Computed values

monoclinic Ba4In2O7 (barium indium oxide) (space group P21/c) | MPB, on r2SCAN with the gap of HSE06 | short-wavelength limit of anomalous group-velocity dispersion in a waveguide 707 nm